{"compound": "Pd₄NiO₅", "space_group": "Ama2", "system": "temperature: 300", "method": "Boltzmann equation in PET-OMat, on a structure that the potential relaxed and DFT didn't", "direction-averaged lattice thermal conductivity at 300 K from the phonon BTE with a machine-learning interatomic potential [W m⁻¹ K⁻¹]": 40.11, "largest eigenvalue of the κl tensor at 300 K (MLIP + BTE) [W m⁻¹ K⁻¹]": 45.81, "MLIP-BTE phonon thermal conductivity at 300 K, minimised over all directions [W m⁻¹ K⁻¹]": 33.59, "ratio of maximum to minimum directional lattice thermal conductivity at 300 K from the Boltzmann transport equation with a machine learning interatomic potential": 1.36, "direction-averaged LTC in the isotopically pure limit at 300 K (MLP-based phonon BTE) [W m⁻¹ K⁻¹]": 44.10, "avg. phonon linewidth/frequency (300 K, BTE, ML potential) [%]": 0.51}
{"compound": "IrRu₃As₉Te₃", "space_group": "R3", "system": "temperature: 300, grain: 50", "method": "Boltzmann equation in PET-MAD, on a structure that the potential relaxed and DFT didn't", "direction-averaged lattice thermal conductivity at 300 K from the phonon BTE with a machine-learning interatomic potential [W m⁻¹ K⁻¹]": 10.57, "largest eigenvalue of the κl tensor at 300 K (MLIP + BTE) [W m⁻¹ K⁻¹]": 11.08, "MLIP-BTE phonon thermal conductivity at 300 K, minimised over all directions [W m⁻¹ K⁻¹]": 10.31, "ratio of maximum to minimum directional lattice thermal conductivity at 300 K from the Boltzmann transport equation with a machine learning interatomic potential": 1.07, "direction-averaged LTC in the isotopically pure limit at 300 K (MLP-based phonon BTE) [W m⁻¹ K⁻¹]": 10.75, "avg. phonon linewidth/frequency (300 K, BTE, ML potential) [%]": 0.30}
{"compound": "Cr₂F₅ (dichromium pentafluoride)", "space_group": "C2/c", "system": "temperature: 300", "method": "Boltzmann equation in PET-OMat, on a structure that the potential relaxed and DFT didn't", "direction-averaged lattice thermal conductivity at 300 K from the phonon BTE with a machine-learning interatomic potential [W m⁻¹ K⁻¹]": 2.96, "largest eigenvalue of the κl tensor at 300 K (MLIP + BTE) [W m⁻¹ K⁻¹]": 3.88, "MLIP-BTE phonon thermal conductivity at 300 K, minimised over all directions [W m⁻¹ K⁻¹]": 1.81, "ratio of maximum to minimum directional lattice thermal conductivity at 300 K from the Boltzmann transport equation with a machine learning interatomic potential": 2.15, "direction-averaged LTC in the isotopically pure limit at 300 K (MLP-based phonon BTE) [W m⁻¹ K⁻¹]": 2.97, "avg. phonon linewidth/frequency (300 K, BTE, ML potential) [%]": 4.48}
{"compound": "V₂Ba₂TlCsO₈", "space_group": "P2₁", "system": "temperature: 300", "method": "Boltzmann equation in PET-MAD, on a structure that the potential relaxed and DFT didn't", "direction-averaged lattice thermal conductivity at 300 K from the phonon BTE with a machine-learning interatomic potential [W m⁻¹ K⁻¹]": 0.55, "largest eigenvalue of the κl tensor at 300 K (MLIP + BTE) [W m⁻¹ K⁻¹]": 0.64, "MLIP-BTE phonon thermal conductivity at 300 K, minimised over all directions [W m⁻¹ K⁻¹]": 0.47, "ratio of maximum to minimum directional lattice thermal conductivity at 300 K from the Boltzmann transport equation with a machine learning interatomic potential": 1.37, "direction-averaged LTC in the isotopically pure limit at 300 K (MLP-based phonon BTE) [W m⁻¹ K⁻¹]": 0.55, "avg. phonon linewidth/frequency (300 K, BTE, ML potential) [%]": 7.59}
{"compound": "HgGa2SiSb4", "space_group": "I-42m", "system": "temperature: 300", "method": "Boltzmann equation in PET-MAD, on a structure that the potential relaxed and DFT didn't", "direction-averaged lattice thermal conductivity at 300 K from the phonon BTE with a machine-learning interatomic potential [W m⁻¹ K⁻¹]": 6.12, "largest eigenvalue of the κl tensor at 300 K (MLIP + BTE) [W m⁻¹ K⁻¹]": 6.54, "MLIP-BTE phonon thermal conductivity at 300 K, minimised over all directions [W m⁻¹ K⁻¹]": 5.30, "ratio of maximum to minimum directional lattice thermal conductivity at 300 K from the Boltzmann transport equation with a machine learning interatomic potential": 1.23, "direction-averaged LTC in the isotopically pure limit at 300 K (MLP-based phonon BTE) [W m⁻¹ K⁻¹]": 6.18, "avg. phonon linewidth/frequency (300 K, BTE, ML potential) [%]": 0.83}
{"compound": "Cu₄TlRb₃Ge₄Se₁₂", "space_group": "P4cc", "system": "temperature: 300", "method": "Boltzmann equation in PET-MAD, on a structure that the potential relaxed and DFT didn't", "direction-averaged lattice thermal conductivity at 300 K from the phonon BTE with a machine-learning interatomic potential [W m⁻¹ K⁻¹]": 0.44, "largest eigenvalue of the κl tensor at 300 K (MLIP + BTE) [W m⁻¹ K⁻¹]": 0.72, "MLIP-BTE phonon thermal conductivity at 300 K, minimised over all directions [W m⁻¹ K⁻¹]": 0.31, "ratio of maximum to minimum directional lattice thermal conductivity at 300 K from the Boltzmann transport equation with a machine learning interatomic potential": 2.35, "direction-averaged LTC in the isotopically pure limit at 300 K (MLP-based phonon BTE) [W m⁻¹ K⁻¹]": 0.45, "avg. phonon linewidth/frequency (300 K, BTE, ML potential) [%]": 5.14}
{"compound": "LiYF₄ (lithium yttrium fluoride)", "space_group": "P4/nbm", "system": "temperature: 300", "method": "Boltzmann equation in PET-MAD, on a structure that the potential relaxed and DFT didn't", "direction-averaged lattice thermal conductivity at 300 K from the phonon BTE with a machine-learning interatomic potential [W m⁻¹ K⁻¹]": 7.40, "largest eigenvalue of the κl tensor at 300 K (MLIP + BTE) [W m⁻¹ K⁻¹]": 8.86, "MLIP-BTE phonon thermal conductivity at 300 K, minimised over all directions [W m⁻¹ K⁻¹]": 4.48, "ratio of maximum to minimum directional lattice thermal conductivity at 300 K from the Boltzmann transport equation with a machine learning interatomic potential": 1.98, "direction-averaged LTC in the isotopically pure limit at 300 K (MLP-based phonon BTE) [W m⁻¹ K⁻¹]": 7.42, "avg. phonon linewidth/frequency (300 K, BTE, ML potential) [%]": 2.70, "experimental value": "LiYF4 (tetragonal, I41/a): thermal conductivity = 6.3 W/(m K) (single crystal, 300 K, undoped)"}
{"compound": "Mg₄YNaSe₆", "space_group": "P3̄m1", "system": "temperature: 300", "method": "Boltzmann equation in PET-MAD, on a structure that the potential relaxed and DFT didn't", "direction-averaged lattice thermal conductivity at 300 K from the phonon BTE with a machine-learning interatomic potential [W m⁻¹ K⁻¹]": 6.08, "largest eigenvalue of the κl tensor at 300 K (MLIP + BTE) [W m⁻¹ K⁻¹]": 7.88, "MLIP-BTE phonon thermal conductivity at 300 K, minimised over all directions [W m⁻¹ K⁻¹]": 2.49, "ratio of maximum to minimum directional lattice thermal conductivity at 300 K from the Boltzmann transport equation with a machine learning interatomic potential": 3.16, "direction-averaged LTC in the isotopically pure limit at 300 K (MLP-based phonon BTE) [W m⁻¹ K⁻¹]": 6.39, "avg. phonon linewidth/frequency (300 K, BTE, ML potential) [%]": 1.20}
{"compound": "VCr₂PbO₆", "space_group": "Cmc2₁", "system": "temperature: 300", "method": "Boltzmann equation in PET-OMat, on a structure that the potential relaxed and DFT didn't", "direction-averaged lattice thermal conductivity at 300 K from the phonon BTE with a machine-learning interatomic potential [W m⁻¹ K⁻¹]": 4.05, "largest eigenvalue of the κl tensor at 300 K (MLIP + BTE) [W m⁻¹ K⁻¹]": 5.61, "MLIP-BTE phonon thermal conductivity at 300 K, minimised over all directions [W m⁻¹ K⁻¹]": 1.18, "ratio of maximum to minimum directional lattice thermal conductivity at 300 K from the Boltzmann transport equation with a machine learning interatomic potential": 4.76, "direction-averaged LTC in the isotopically pure limit at 300 K (MLP-based phonon BTE) [W m⁻¹ K⁻¹]": 4.06, "avg. phonon linewidth/frequency (300 K, BTE, ML potential) [%]": 2.76}
{"compound": "HfO₂ (hafnium dioxide)", "space_group": "I4₁/amd", "system": "temperature: 300", "method": "Boltzmann equation in PET-MAD, on a structure that the potential relaxed and DFT didn't", "direction-averaged lattice thermal conductivity at 300 K from the phonon BTE with a machine-learning interatomic potential [W m⁻¹ K⁻¹]": 13.41, "largest eigenvalue of the κl tensor at 300 K (MLIP + BTE) [W m⁻¹ K⁻¹]": 16.26, "MLIP-BTE phonon thermal conductivity at 300 K, minimised over all directions [W m⁻¹ K⁻¹]": 7.71, "ratio of maximum to minimum directional lattice thermal conductivity at 300 K from the Boltzmann transport equation with a machine learning interatomic potential": 2.11, "direction-averaged LTC in the isotopically pure limit at 300 K (MLP-based phonon BTE) [W m⁻¹ K⁻¹]": 13.45, "avg. phonon linewidth/frequency (300 K, BTE, ML potential) [%]": 1.66, "experimental value": "HfO2 (monoclinic, P21/c): thermal conductivity = 1.14 W/(m K)"}
{"compound": "CuBiO₂", "space_group": "Pbca", "system": "temperature: 300", "method": "Boltzmann equation in PET-MAD, on a structure that the potential relaxed and DFT didn't", "direction-averaged lattice thermal conductivity at 300 K from the phonon BTE with a machine-learning interatomic potential [W m⁻¹ K⁻¹]": 2.70, "largest eigenvalue of the κl tensor at 300 K (MLIP + BTE) [W m⁻¹ K⁻¹]": 3.96, "MLIP-BTE phonon thermal conductivity at 300 K, minimised over all directions [W m⁻¹ K⁻¹]": 1.98, "ratio of maximum to minimum directional lattice thermal conductivity at 300 K from the Boltzmann transport equation with a machine learning interatomic potential": 1.99, "direction-averaged LTC in the isotopically pure limit at 300 K (MLP-based phonon BTE) [W m⁻¹ K⁻¹]": 2.72, "avg. phonon linewidth/frequency (300 K, BTE, ML potential) [%]": 3.00}
{"compound": "In₁₅As₁₃S₃", "space_group": "R3m", "system": "temperature: 300, grain: 50", "method": "Boltzmann equation in PET-MAD, on a structure that the potential relaxed and DFT didn't", "direction-averaged lattice thermal conductivity at 300 K from the phonon BTE with a machine-learning interatomic potential [W m⁻¹ K⁻¹]": 8.80, "largest eigenvalue of the κl tensor at 300 K (MLIP + BTE) [W m⁻¹ K⁻¹]": 9.36, "MLIP-BTE phonon thermal conductivity at 300 K, minimised over all directions [W m⁻¹ K⁻¹]": 8.51, "ratio of maximum to minimum directional lattice thermal conductivity at 300 K from the Boltzmann transport equation with a machine learning interatomic potential": 1.10, "direction-averaged LTC in the isotopically pure limit at 300 K (MLP-based phonon BTE) [W m⁻¹ K⁻¹]": 8.80, "avg. phonon linewidth/frequency (300 K, BTE, ML potential) [%]": 1.27}
{"compound": "VMg₄O₅", "space_group": "Immm", "system": "temperature: 300", "method": "Boltzmann equation in PET-OMat, on a structure that the potential relaxed and DFT didn't", "direction-averaged lattice thermal conductivity at 300 K from the phonon BTE with a machine-learning interatomic potential [W m⁻¹ K⁻¹]": 22.97, "largest eigenvalue of the κl tensor at 300 K (MLIP + BTE) [W m⁻¹ K⁻¹]": 29.05, "MLIP-BTE phonon thermal conductivity at 300 K, minimised over all directions [W m⁻¹ K⁻¹]": 18.41, "ratio of maximum to minimum directional lattice thermal conductivity at 300 K from the Boltzmann transport equation with a machine learning interatomic potential": 1.58, "direction-averaged LTC in the isotopically pure limit at 300 K (MLP-based phonon BTE) [W m⁻¹ K⁻¹]": 24.04, "avg. phonon linewidth/frequency (300 K, BTE, ML potential) [%]": 1.01}
{"compound": "Ga₂TlNaTe₃", "space_group": "Cmcm", "system": "temperature: 300", "method": "Boltzmann equation in PET-MAD, on a structure that the potential relaxed and DFT didn't", "direction-averaged lattice thermal conductivity at 300 K from the phonon BTE with a machine-learning interatomic potential [W m⁻¹ K⁻¹]": 0.52, "largest eigenvalue of the κl tensor at 300 K (MLIP + BTE) [W m⁻¹ K⁻¹]": 0.55, "MLIP-BTE phonon thermal conductivity at 300 K, minimised over all directions [W m⁻¹ K⁻¹]": 0.47, "ratio of maximum to minimum directional lattice thermal conductivity at 300 K from the Boltzmann transport equation with a machine learning interatomic potential": 1.15, "direction-averaged LTC in the isotopically pure limit at 300 K (MLP-based phonon BTE) [W m⁻¹ K⁻¹]": 0.52, "avg. phonon linewidth/frequency (300 K, BTE, ML potential) [%]": 3.98}
{"compound": "YOF", "space_group": "P21/c", "system": "temperature: 300", "method": "Boltzmann equation in PET-MAD, on a structure that the potential relaxed and DFT didn't", "direction-averaged lattice thermal conductivity at 300 K from the phonon BTE with a machine-learning interatomic potential [W m⁻¹ K⁻¹]": 7.94, "largest eigenvalue of the κl tensor at 300 K (MLIP + BTE) [W m⁻¹ K⁻¹]": 10.38, "MLIP-BTE phonon thermal conductivity at 300 K, minimised over all directions [W m⁻¹ K⁻¹]": 5.82, "ratio of maximum to minimum directional lattice thermal conductivity at 300 K from the Boltzmann transport equation with a machine learning interatomic potential": 1.78, "direction-averaged LTC in the isotopically pure limit at 300 K (MLP-based phonon BTE) [W m⁻¹ K⁻¹]": 7.94, "avg. phonon linewidth/frequency (300 K, BTE, ML potential) [%]": 1.80}
{"compound": "Al₂S₃ (aluminium sulphide)", "space_group": "Cmc2₁", "system": "temperature: 300", "method": "Boltzmann equation in PET-MAD, on a structure that the potential relaxed and DFT didn't", "direction-averaged lattice thermal conductivity at 300 K from the phonon BTE with a machine-learning interatomic potential [W m⁻¹ K⁻¹]": 11.56, "largest eigenvalue of the κl tensor at 300 K (MLIP + BTE) [W m⁻¹ K⁻¹]": 14.15, "MLIP-BTE phonon thermal conductivity at 300 K, minimised over all directions [W m⁻¹ K⁻¹]": 9.31, "ratio of maximum to minimum directional lattice thermal conductivity at 300 K from the Boltzmann transport equation with a machine learning interatomic potential": 1.52, "direction-averaged LTC in the isotopically pure limit at 300 K (MLP-based phonon BTE) [W m⁻¹ K⁻¹]": 11.66, "avg. phonon linewidth/frequency (300 K, BTE, ML potential) [%]": 0.85}
{"compound": "Pt₃MgO₆", "space_group": "Cmmm", "system": "temperature: 300", "method": "Boltzmann equation in PET-MAD, on a structure that the potential relaxed and DFT didn't", "direction-averaged lattice thermal conductivity at 300 K from the phonon BTE with a machine-learning interatomic potential [W m⁻¹ K⁻¹]": 27.47, "largest eigenvalue of the κl tensor at 300 K (MLIP + BTE) [W m⁻¹ K⁻¹]": 36.53, "MLIP-BTE phonon thermal conductivity at 300 K, minimised over all directions [W m⁻¹ K⁻¹]": 17.54, "ratio of maximum to minimum directional lattice thermal conductivity at 300 K from the Boltzmann transport equation with a machine learning interatomic potential": 2.08, "direction-averaged LTC in the isotopically pure limit at 300 K (MLP-based phonon BTE) [W m⁻¹ K⁻¹]": 27.77, "avg. phonon linewidth/frequency (300 K, BTE, ML potential) [%]": 1.32}
{"compound": "Sn₃Cu₃Ba₆SbSe₁₆", "space_group": "R3c", "system": "temperature: 300", "method": "Boltzmann equation in PET-MAD, on a structure that the potential relaxed and DFT didn't", "direction-averaged lattice thermal conductivity at 300 K from the phonon BTE with a machine-learning interatomic potential [W m⁻¹ K⁻¹]": 0.63, "largest eigenvalue of the κl tensor at 300 K (MLIP + BTE) [W m⁻¹ K⁻¹]": 0.67, "MLIP-BTE phonon thermal conductivity at 300 K, minimised over all directions [W m⁻¹ K⁻¹]": 0.60, "ratio of maximum to minimum directional lattice thermal conductivity at 300 K from the Boltzmann transport equation with a machine learning interatomic potential": 1.12, "direction-averaged LTC in the isotopically pure limit at 300 K (MLP-based phonon BTE) [W m⁻¹ K⁻¹]": 0.63, "avg. phonon linewidth/frequency (300 K, BTE, ML potential) [%]": 4.02}
{"compound": "PaYO₄", "space_group": "I4₁/amd", "system": "temperature: 300", "method": "Boltzmann equation in PET-MAD, on a structure that the potential relaxed and DFT didn't", "direction-averaged lattice thermal conductivity at 300 K from the phonon BTE with a machine-learning interatomic potential [W m⁻¹ K⁻¹]": 5.60, "largest eigenvalue of the κl tensor at 300 K (MLIP + BTE) [W m⁻¹ K⁻¹]": 5.66, "MLIP-BTE phonon thermal conductivity at 300 K, minimised over all directions [W m⁻¹ K⁻¹]": 5.48, "ratio of maximum to minimum directional lattice thermal conductivity at 300 K from the Boltzmann transport equation with a machine learning interatomic potential": 1.03, "direction-averaged LTC in the isotopically pure limit at 300 K (MLP-based phonon BTE) [W m⁻¹ K⁻¹]": 5.60, "avg. phonon linewidth/frequency (300 K, BTE, ML potential) [%]": 4.28}
{"compound": "BN (boron nitride)", "space_group": "P6₃/mmc", "system": "temperature: 300, grain: 20", "method": "Boltzmann equation in PET-OMAD, on a structure that the potential relaxed and DFT didn't", "direction-averaged lattice thermal conductivity at 300 K from the phonon BTE with a machine-learning interatomic potential [W m⁻¹ K⁻¹]": 200.48, "largest eigenvalue of the κl tensor at 300 K (MLIP + BTE) [W m⁻¹ K⁻¹]": 299.11, "MLIP-BTE phonon thermal conductivity at 300 K, minimised over all directions [W m⁻¹ K⁻¹]": 3.21, "ratio of maximum to minimum directional lattice thermal conductivity at 300 K from the Boltzmann transport equation with a machine learning interatomic potential": 93.07, "direction-averaged LTC in the isotopically pure limit at 300 K (MLP-based phonon BTE) [W m⁻¹ K⁻¹]": 240.23, "avg. phonon linewidth/frequency (300 K, BTE, ML potential) [%]": 0.40, "experimental value": "BN (phase not stated): thermal conductivity = 60 W/(m K) (ceramic, 298 to 373 K)"}
{"compound": "Rb₂Si₄O₉", "space_group": "P1̄", "system": "temperature: 300", "method": "Boltzmann equation in PET-MAD, on a structure that the potential relaxed and DFT didn't", "direction-averaged lattice thermal conductivity at 300 K from the phonon BTE with a machine-learning interatomic potential [W m⁻¹ K⁻¹]": 1.14, "largest eigenvalue of the κl tensor at 300 K (MLIP + BTE) [W m⁻¹ K⁻¹]": 1.50, "MLIP-BTE phonon thermal conductivity at 300 K, minimised over all directions [W m⁻¹ K⁻¹]": 0.46, "ratio of maximum to minimum directional lattice thermal conductivity at 300 K from the Boltzmann transport equation with a machine learning interatomic potential": 3.23, "direction-averaged LTC in the isotopically pure limit at 300 K (MLP-based phonon BTE) [W m⁻¹ K⁻¹]": 1.14, "avg. phonon linewidth/frequency (300 K, BTE, ML potential) [%]": 3.82}
{"compound": "NaZr2Ni2BiSb2", "space_group": "P3m1", "system": "temperature: 300", "method": "Boltzmann equation in PET-MAD, on a structure that the potential relaxed and DFT didn't", "direction-averaged lattice thermal conductivity at 300 K from the phonon BTE with a machine-learning interatomic potential [W m⁻¹ K⁻¹]": 2.73, "largest eigenvalue of the κl tensor at 300 K (MLIP + BTE) [W m⁻¹ K⁻¹]": 3.79, "MLIP-BTE phonon thermal conductivity at 300 K, minimised over all directions [W m⁻¹ K⁻¹]": 0.61, "ratio of maximum to minimum directional lattice thermal conductivity at 300 K from the Boltzmann transport equation with a machine learning interatomic potential": 6.19, "direction-averaged LTC in the isotopically pure limit at 300 K (MLP-based phonon BTE) [W m⁻¹ K⁻¹]": 2.76, "avg. phonon linewidth/frequency (300 K, BTE, ML potential) [%]": 1.30}
{"compound": "V₂MgF₆", "space_group": "C2/m", "system": "temperature: 300", "method": "Boltzmann equation in PET-OMat, on a structure that the potential relaxed and DFT didn't", "direction-averaged lattice thermal conductivity at 300 K from the phonon BTE with a machine-learning interatomic potential [W m⁻¹ K⁻¹]": 11.78, "largest eigenvalue of the κl tensor at 300 K (MLIP + BTE) [W m⁻¹ K⁻¹]": 18.91, "MLIP-BTE phonon thermal conductivity at 300 K, minimised over all directions [W m⁻¹ K⁻¹]": 6.91, "ratio of maximum to minimum directional lattice thermal conductivity at 300 K from the Boltzmann transport equation with a machine learning interatomic potential": 2.74, "direction-averaged LTC in the isotopically pure limit at 300 K (MLP-based phonon BTE) [W m⁻¹ K⁻¹]": 11.81, "avg. phonon linewidth/frequency (300 K, BTE, ML potential) [%]": 1.53}
{"compound": "Cu₂AgPSe₄", "space_group": "Pmn2₁", "system": "temperature: 300", "method": "Boltzmann equation in PET-MAD, on a structure that the potential relaxed and DFT didn't", "direction-averaged lattice thermal conductivity at 300 K from the phonon BTE with a machine-learning interatomic potential [W m⁻¹ K⁻¹]": 0.66, "largest eigenvalue of the κl tensor at 300 K (MLIP + BTE) [W m⁻¹ K⁻¹]": 0.73, "MLIP-BTE phonon thermal conductivity at 300 K, minimised over all directions [W m⁻¹ K⁻¹]": 0.60, "ratio of maximum to minimum directional lattice thermal conductivity at 300 K from the Boltzmann transport equation with a machine learning interatomic potential": 1.22, "direction-averaged LTC in the isotopically pure limit at 300 K (MLP-based phonon BTE) [W m⁻¹ K⁻¹]": 0.67, "avg. phonon linewidth/frequency (300 K, BTE, ML potential) [%]": 6.59}